1. zinc-blende ZnS (F-43m), interstitial Ta: HSE06 shortest Ta–S separation, defect charge +5 2.27 Å, shortest Ta–S separation, defect charge +3 2.53 Å, shortest Ta–S separation, defect charge +2 2.64 Å, shortest Ta–Zn separation, defect charge +1 2.47 Å, shortest Ta–S separation, defect charge -1 2.40 Å